Computed values

AuBi<sub>2</sub>K<sub>5</sub> (R-3m, no. 166) by HSE06 -> atomic volume 39.3 Å³ per atom
RbMgN3O6 (R3) by LDA -> CBM effective mass 3.34 mₑ
PdPtSi<sub>4</sub> (P4/mmm, no. 123), 10 GPa by r2SCAN+SOC -> average DOS within approximately ±0.2 eV of the Fermi level 0.205 states/eV per atom
CdMgSSe (Cm, no. 8) by r2SCAN -> ρ<sub>calc</sub> 4.001 g/cm^3, mean distance to the closest neighbouring atom 2.521 Å, cell parameter a 15.39 Å, unit-cell parameter b 4.180 Å, length of lattice vector c 7.241 Å, β angle of the conventional unit cell 118.0 °
Ni<sub>5</sub>Ta (P-62m, no. 189), -4.5% [0001] uniaxial strain by r2SCAN -> atomic volume 11.3 Å³ per atom
As<sub>2</sub>HfLa (R-3m, no. 166) by r2SCAN -> average DOS within approximately ±0.2 eV of the Fermi level 0.386 states/eV per atom, ⟨v<sub>F</sub>⟩ 6.282 10⁵ m/s, unscreened plasma energy averaged over polarisation directions 4.454 eV, in-plane Drude plasma frequency 4.508 eV, Drude plasma energy ħω_p along the c axis 4.343 eV, ρ<sub>0λ</sub> averaged over transport directions 17.34 10⁻¹⁶ Ω m²
C<sub>2</sub>VW (P-6, no. 174) by r2SCAN -> ρ<sub>calc</sub> 10.15 g/cm^3, mean distance to the closest neighbouring atom 2.005 Å, cell parameter a 5.093 Å, length of lattice vector c 5.653 Å, d<sub>avg</sub> (V site to first-shell neighbours) 2.026 Å
HfZrSn (I4mm) by PBEsol -> minimum optical phonon frequency ω<sub>min</sub> at the Γ point (imaginary modes negative) 142.7 1/cm, phonon contribution to the basal-plane electrical resistivity at room temperature 58.72 μΩ cm, phonon-induced electrical resistivity in the c direction at room temperature 28.45 μΩ cm, electron-phonon coupling constant λ 0.232, electron mean free path at room temperature 8.646 nm
VW<sub>4</sub>Zr (F-43m, no. 216), fixed ZrNbW<sub>4</sub> cell by LDA -> average DOS within approximately ±0.2 eV of the Fermi level 0.695 states/eV per atom
CaIn<sub>2</sub>O<sub>4</sub> (Cmcm, no. 63) by r2SCAN+D3(BJ) -> enthalpy of formation -2.31 eV atom⁻¹
NiSi<sub>2</sub>Ti (Pmn2<sub>1</sub>, no. 31) by MACE-MPA-0 (machine-learned potential) -> enthalpy of formation -0.57 eV atom⁻¹
AlMoNbTi (P4mm, no. 99) by BLYP -> atomic volume 17.1 Å³ per atom
GaN (R3m), +1.6% biaxial strain in the (0001) plane by HSE06 -> computed minimum vertical band gap 2.820 eV [expt.: unstrained GaN (2H, P63mc): band gap = 3.4 eV]
AuMg<sub>2</sub>Sc (F-43m, no. 216) by vdW-DF3-opt1 -> atomic volume 18.8 Å³ per atom
Cu<sub>2</sub>InSiSr<sub>2</sub> (P4mm, no. 99), fixed Sr<sub>2</sub>Ir<sub>2</sub>InSi cell by HSEsol+SOC -> average DOS within approximately ±0.2 eV of the Fermi level 0.394 states/eV per atom
Ba3In2O5Se (P4/mmm) by PBEsol -> bulk modulus 79 GPa
OZn (F-43m, no. 216), shear strain of +2.25% between the [001] and [110] directions by PBEsol+D3(BJ) -> computed band gap 0.59 eV [expt.: unstrained OZn (zinc blende, F-43m): band gap = 3.27 eV]
MgPd<sub>5</sub> (Cmmm, no. 65) by LDA -> computed band gap 0.00 eV
Ba<sub>2</sub>LaO<sub>6</sub>Ta (C2/m, no. 12), -3% (001) biaxial strain, out-of-plane dimension fixed by r2SCAN -> mean distance to the closest neighbouring atom 2.148 Å, minimum first-shell distance around O 1.977 Å, largest O–ligand distance in the first coordination shell 1.982 Å
InSe<sub>4</sub>Ta (P2/c, no. 13), +2% [100] uniaxial strain by MS2 -> average DOS within approximately ±0.4 eV of the Fermi level 0.143 states/eV per atom
Sc3In3Ga2N8 (P2/m), -1.2% biaxial strain in the (010) plane by PBEsol -> minimum optical phonon frequency ω<sub>min</sub> at the Γ point (imaginary modes negative) 104.6 1/cm, mean electronic dielectric constant ε<sub>∞</sub> 9.446, static refractive index n(0) averaged over directions 3.073
CdPbSb<sub>4</sub>Sn<sub>2</sub> (I-4, no. 82), biaxial ε<sub>∥</sub> = +0.8%, (001) plane by HSE06 -> computed band gap 0.00 eV
Br<sub>6</sub>CsRbSn<sub>2</sub> (R32, no. 155) by r2SCAN -> atomic volume 38.6 Å³ per atom
AgCu<sub>2</sub>Se<sub>4</sub>V (P-42m, no. 111) by PET-OMAD-S (machine-learned potential) -> shear modulus (VRH average) 16.17 GPa, VRH-averaged elastic modulus E 41.60 GPa, elastic constant C<sub>11</sub> 66.21 GPa, elastic constant C<sub>12</sub> 17.23 GPa, elastic constant C<sub>13</sub> 16.86 GPa, elastic constant C<sub>33</sub> 58.02 GPa
GaMg<sub>4</sub>Pd (I422, no. 97) by HSE12s+SOC -> computed band gap 0.00 eV
Ti2V (P-3m1) by PBEsol -> enthalpy of formation 0.10 eV atom⁻¹
AgCu<sub>4</sub>Ti (F-43m, no. 216), shear strain of +4.5% between the [001] and [110] directions by PET-OMat-S (machine-learned potential) -> strain energy 5.930 meV atom⁻¹, shear stress component 3.148 GPa
Be<sub>3</sub>CdSTe<sub>3</sub> (R3m, no. 160) by r2SCAN (remark: without LO-TO splitting) -> highest phonon wavenumber at q = 0 (without LO–TO splitting) 495 1/cm
AlAs<sub>4</sub>In<sub>4</sub>Sb (R3m, no. 160) by r2SCAN+rVV10+SOC -> computed band gap 0.00 eV
BaO<sub>3</sub>Sr<sub>2</sub> (Immm, no. 71) by HSE06 -> computed band gap 3.91 eV
Cu<sub>2</sub>GaInO<sub>4</sub> (C2/m, no. 12) by LDA -> enthalpy of formation -1.39 eV atom⁻¹
SrCo2In2 (I4/mmm), on the lattice of SrIr2In2 by HSE06 -> computed band gap 0.00 eV